| formula | symmetry | case | method | result |
|---|---|---|---|---|
| D019 Ir₃W | - | Sb_W center, 16.7% Sb substitution | r2SCAN | lattice constant a 5.525 Å; lattice constant c 4.421 Å; mean distance from the doped site to its 12 nearest neighbours 2.790 Å; change in volume per atom 1.132 % |
| Hf3SnSe6Te2 | - | sheet | r2SCAN | lattice constant a 3.818 Å; lattice constant b 13.50 Å; height between the outermost atoms 3.464 Å |
| hexagonal Co₂Cu₃Zr₃ | No. 189 | - | r2SCAN | lattice constant a 6.612 Å; lattice constant c 3.290 Å; density 7.759 g/cm³; mean distance to the nearest neighbour 2.582 Å; shortest distance between two atoms 2.571 Å |
| monoclinic MgO₈Si₂Zn₃ | No. 5 | - | r2SCAN | lattice constant a 9.559 Å; lattice constant b 6.960 Å; lattice constant c 6.478 Å |
| orthorhombic AgBiS₄Sn | No. 74 | Al_Sn center, 1 of 4 replaced | r2SCAN | lattice constant a 7.660 Å; lattice constant b 7.849 Å; lattice constant c 11.14 Å; mean distance from the doped site to its 6 nearest neighbours 2.475 Å; change in volume per atom -2.892 % |
| zircon-type LuO₄V | - | Te_V center, 1 of 8 replaced | HSE06 | lattice constant a 7.054 Å; lattice constant c 6.287 Å; mean distance from the doped site to its 4 nearest neighbours 1.893 Å; change in volume per atom 1.753 % |
| hexagonal La₃Sn₃Y₂ | No. 193 | In_Sn center, 1 of 12 replaced | r2SCAN | lattice constant a 9.311 Å; lattice constant c 6.844 Å; mean distance from the doped site to its 11 nearest neighbours 3.483 Å; change in volume per atom 0.188 % |
| trigonal Co₅Fe₆Pd | No. 164 | Au_Co center (site 3 of 3), 1 of 15 replaced | PBEsol | lattice constant a 4.025 Å; lattice constant c 9.955 Å; mean distance from the doped site to its 8 nearest neighbours 2.555 Å; change in volume per atom 1.679 % |
| tetragonal MgO₄S | No. 82 | Se_S center, 1 of 4 replaced | r2SCAN | lattice constant a 5.222 Å; lattice constant c 7.632 Å; mean distance from the doped site to its 4 nearest neighbours 1.642 Å; change in volume per atom 2.108 % |
| cubic Cu₄SnSr | No. 216 | - | r2SCAN | lattice constant a 7.364 Å |
| monoclinic F₆Na₃V | No. 14 | Hg_Na center (7-fold site), 16.7% Hg substitution | r2SCAN | lattice constant a 5.636 Å; lattice constant b 5.752 Å; lattice constant c 10.15 Å; mean distance from the doped site to its 7 nearest neighbours 2.952 Å; change in volume per atom 8.934 % |
| Li2NbO3 | C2/m | - | HSE06 | lattice constant a 5.207 Å; lattice constant b 8.790 Å; lattice constant c 5.234 Å; density 4.515 g/cm³; mean distance to the nearest neighbour 2.006 Å; β of the conventional cell 108.1 ° |
| cubic AlMo | No. 227 | - | r2SCAN | lattice constant a 6.199 Å; density 6.856 g/cm³; mean distance to the nearest neighbour 2.684 Å; shortest distance between two atoms 2.684 Å |
| tetragonal Al₂GaInSb₄ | No. 82 | Pb_In center, 1 of 5 replaced | r2SCAN | lattice constant a 6.273 Å; lattice constant c 12.58 Å; mean distance from the doped site to its 4 nearest neighbours 2.956 Å; change in volume per atom 1.108 % |
| orthorhombic Hg₂MgSe₃ | No. 44 | - | HSE06 | lattice constant a 4.333 Å; lattice constant b 12.93 Å; lattice constant c 6.076 Å; density 6.460 g/cm³; mean distance to the nearest neighbour 2.612 Å; shortest distance between two atoms 2.583 Å |
| triclinic As₂PS₃Y₆ | No. 2 | - | r2SCAN | lattice constant a 4.004 Å; lattice constant b 7.999 Å; lattice constant c 8.937 Å |